Simulation summary

Task: estimate the DFT-PBEsol result for Sn$_3$PtS$_7$Te [R3m, no. 160].
Answer: min. optical phonon freq. at Γ (imag. as negative) 57.86 1/cm

Q: What does PET-MAD-S 1.6 (machine-learned potential) give for In$_2$AlBAs$_4$ [Amm2, no. 38]?
A: The min. optical phonon freq. at Γ (imag. as negative) is 49.22 1/cm.

Q: What does MACE-MPA-0 (machine-learned potential) give for Nb$_3$CoNi$_2$Si$_3$ [P3m1, no. 156]?
A: The min. optical phonon freq. at Γ (imag. as negative) is 78.98 1/cm.

Task: estimate the MACE-MPA-0 (machine-learned potential) result for Co$_2$Pd$_3$Fe [Pmm2, no. 25].
Answer: min. optical phonon freq. at Γ (imag. as negative) 72.42 1/cm

Q: What does EAM (force field) give for Ni$_3$CuAl$_2$ [P3m1, no. 156] (remark: doubtful: it relaxed to a cell whose proportions differ from the given one's by over 8%)?
A: The min. optical phonon freq. at Γ (imag. as negative) is 37.75 1/cm.

Q: What does PET-OMat-S (machine-learned potential) give for U$_2$NiCdSn$_2$ [P$\bar{6}$m2, no. 187]?
A: The min. optical phonon freq. at Γ (imag. as negative) is 56.08 1/cm.

Task: estimate the SevenNet-0 (machine-learned potential) result for Sr$_2$CdSeO$_6$ [Fm$\bar{3}$m, no. 225].
Answer: min. optical phonon freq. at Γ (imag. as negative) -153.0 1/cm

Task: estimate the MACE-MPA-0 (machine-learned potential) result for Ba$_3$ZnSe$_4$ [R$\bar{3}$c, no. 167].
Answer: min. optical phonon freq. at Γ (imag. as negative) 49.91 1/cm

Task: estimate the r²SCAN+D3(BJ) result for 1T-platinum diselenide [P$\bar{3}$m1, no. 164].
Answer: min. optical phonon freq. at Γ (imag. as negative) 176.2 1/cm

Q: What does MACE-MPA-0 (machine-learned potential) give for Ni$_3$Pt$_4$Cu [P4/mmm, no. 123]?
A: The min. optical phonon freq. at Γ (imag. as negative) is 51.46 1/cm.

Q: What does DFT-HSE06 give for TaZnAl$_2$ [P4/mmm, no. 123]?
A: The min. optical phonon freq. at Γ (imag. as negative) is 141.2 1/cm.

Q: What does PET-MAD-S 1.6+D3(BJ) (machine-learned potential) give for carbon dioxide [P4$_2$/mnm, no. 136] (external pressure of 2 GPa)?
A: The min. optical phonon freq. at Γ (imag. as negative) is 125.8 1/cm.